1. an isolated pair of neutral O and S atoms, lowest electronic state found, relative to the separate atoms: scalar-relativistic LDA (remark: not checked against measurements) E_int at R = 0.1 Å 9584.3 eV, E_int at R = 0.125 Å 6730.4 eV, E_int at R = 0.15 Å 4976.2 eV, E_int at R = 0.2 Å 2979.3 eV, E_int at R = 0.25 Å 1894.8 eV, E_int at R = 0.3 Å 1252.4 eV
2. 2×1-reconstructed Si(100) with both atoms of each dimer terminated by one H apiece, reaction Si-H* + BuSH → Si-SBu* + H2 (BuSH = butanethiol), 1.18 nm² periodic slab, gas held at 10 Pa: transition-state theory on HSE06-D3(BJ)//r2SCAN+rVV10 (remark: r2SCAN+rVV10 missed its lab check on sticking probabilities; with estimated vibrations) log₁₀ of the net reaction rate per surface site (s⁻¹) at 150 °C, side reactions ignored -14.9, log₁₀ of the net reaction rate per surface site (s⁻¹) at 250 °C, side reactions ignored -12.1, log₁₀ of the net reaction rate per surface site (s⁻¹) at 350 °C, side reactions ignored -10.3, log₁₀ of the net reaction rate per surface site (s⁻¹) at 450 °C, side reactions ignored -8.9
3. the gas-phase dissociation MgFCl → MgCl + F: PBE0-D3(BJ)//ωB97X-D3(BJ) (remark: not checked against measurements) energy required to break the bond at T = 0 K 5.72 eV
4. the reaction Ru(acac)3* → Ru(CH3C(O)CHC(CH2)O)(acac)2* + H* on Ru(0001) precovered with 7.5 H per nm², 1.59 nm² cell, acac: acetylacetonate: harmonic transition-state theory on RPBE//rev-vdW-DF2 (remark: any barrier to entering the layer is left out; may be too fast, as any rise to the separated fragments isn't counted) base-10 logarithm of the reaction probability per incident gas molecule at 300 °C, if not blocked by the layer -25.1
5. the gas-phase dissociative electron attachment e⁻ + CuH(acac) → Cu(acac) + H⁻, acac: acetylacetonato: PBE0-D3(BJ)//ωB97X-D3(BJ) (remark: not checked against measurements) thermochemical threshold at 0 K 1.36 eV
6. gaseous HfCl(OMe)3, name: chlorotrimethoxohafnium: PBE0-D3(BJ)//ωB97X-D3(BJ) (remark: not checked against measurements) VIE 9.57 eV, adiabatic ionization energy (AIE) 9.40 eV
7. 55.9° [110] (-1 1 11)/(-7 7 5) asymmetric tilt grain boundary in CsCl-type NiAl: r²SCAN largest-hole radius (distance to nearest atomic nucleus) 2.00 angstrom
8. vapor-phase oxidative addition (OA) step RhCl(CO)₂ + NH₃ → RhH(NH₂)Cl(CO)₂: PW6B95-D3(BJ)//ωB97X-D3(BJ) (remark: the same calculation in ωB97M-V missed its lab check on transition metals' reaction enthalpies) Δ_rH(298 K) 39.7 kJ mol⁻¹
9. a-SiBCN containing 8 at.% H (Si₂₈B₂₄N₅₄C₈H₁₀ cell), reaction B-N + NH3 → B-NH2 + H-N of one molecule with one B-N bond, at one reaction site screened for a low transition-state energy, with a 1.46 Å bond, first shell of attacked B: 1 N and 2 C, of leaving N: 1 B and 2 Si at 98° and 130° from that bond: r2SCAN on r2SCAN+rVV10 geometries (remark: barely checked against measurements; the glass is a bond-switching model; this glass's gap and easiest reactions may be those of defects; probably about 0.2 eV too low, to judge by coupled cluster on molecules; the attacked bond doesn't fully break) TS energy (relative to the isolated molecule and bare glass) 0.21 eV, E_a (from the molecule's lowest state next to the bond) 1.24 eV
10. F⁻-mediated splitting of GaF₂(H₂O)-OGa(OH)₂(H₂O) (Ga₂O₃ model cluster) at its Ga–O bond under aqueous conditions, pathway with the entering group first bound to the metal, at 1 M etchant with 3 more explicit waters: LC-ωPBE-D3(BJ)/SMD//B3LYP-D4 (remark: this method missed its lab check; the change with temperature is unreliable; the metal has fewer neighbors than in many solids, so may react far more easily than its film; the metal may hold too few waters; ωB97M-V's barriers on metals are below measured ones; forms with a further bridge, which can be much lower, were left out) log₁₀(k_TST/s⁻¹) per bond (80 °C, [etchant] = 1 M) 7.9
11. otherwise H-covered Ge(001)-2×1, reaction Si2H6(g) → SiH3* + SiH3* (dissociative adsorption; SiH3 goes to the Ge atom and SiH3 to the Si atom) at the two atoms of one dimer (bare Ge and bare Si), 2.56 nm² cell: HSE06-D3(BJ)//r2SCAN+rVV10 with a ωB97M-V cluster correction (remark: r2SCAN+rVV10 missed its lab check on barriers) activation barrier relative to the adsorbed state 0.99 eV, TS energy vs. separated reactants 0.33 eV, backward reaction barrier 2.83 eV, max(E_j − E_i) over all states i and later states j of the reaction path 0.99 eV
12. α-cristobalite SiO2(101) with 4.9 single silanols per nm², etch step (*CH2)2(*O)SiF + HCl(g) → (*CH2)(*O)SiClF + *CH3 (HCl breaking the Si-C back bond; CH2 in place of two of the site's O neighbours), 1.63 nm² cell: HSE06-D3(BJ)//r2SCAN+rVV10 (remark: not checked against measurements) adsorption energy before reaction (negative if bound) -0.51 eV, product energy with respect to the separated reactants 0.01 eV, reaction energy from the separated reactants to the product, at the best site found -0.19 eV
13. one Pt atom on free-standing monolayer GaS with one S vacancy in the upper face: HSE06+rVV10 on r2SCAN+rVV10 geometries (remark: the same calculation in r2SCAN+rVV10 missed its lab check) E_bind at the most favourable binding site, free-atom reference, positive when bound 7.21 eV, most favorable site energy, adatom on the perfect sheet as reference -3.85 eV
14. OH-terminated amorphous Ta₂O₅ (4.7 OH nm⁻²), reaction O-H* + Ru(EtCp)2 → O-Ru(EtCp)* + EtCpH (Ru(EtCp)2 = bis(ethylcyclopentadienyl)ruthenium) at a full inhibitor layer of acetylacetone (enol) (bound by Hacac + OH* → C5H7O2* + H2O; 3.1 per nm²), less one molecule per cell,, 1.27 nm² supercell: rev-vdW-DF2//r2SCAN+rVV10 (remark: not checked against measurements; a lower path may exist; one patch of a glass that a learned potential made; the slab has a lower form) apparent activation energy relative to the separated reactants 1.46 eV, activation energy from the adsorbed state 2.43 eV, shift of the transition-state energy by the inhibitor, inhibited less uninhibited surface, each at its best site 1.19 eV
15. a-SiOCN containing 11 at.% H (Si₄₀O₄₀N₁₈C₁₀H₁₄ cell), one NH3 molecule, most stable site in a single supercell, center 2.18 Å from the nearest unperturbed host atom, shortest guest–host distance d(N–H) = 2.12 Å, static: r2SCAN+rVV10 (remark: the glass is a bond-switching model) net Bader charge on the molecule 0.03 e, longest intramolecular bond length 1.022 angstrom, max. glass-atom displacement 0.68 angstrom, host strain energy 0.11 eV
16. amorphous InGaZnO4 of low density (4.75 g/cm³), O atom (of a hydroxyl; neighbours Zn at 1.90 Å (which has 4 O), In at 2.42 Å (5 O); H at 0.965 Å; 0.97 Å from the defect) at interstitial H (charge -1; as a hydroxyl; nearest metals Zn at 2.5 Å, In at 2.9 Å, Ga at 3.3 Å, Ga at 3.4 Å and Zn at 3.6 Å): HSE06 on r2SCAN geometries (remark: such values missed their lab check; a learned potential made the glass; it may ionize in a larger cell; metals trap two of the electrons, and in HSE06 such forms are almost never as stable as charge +1) C_Q(¹⁷O) -7.19 MHz, EFG tensor asymmetry 0.68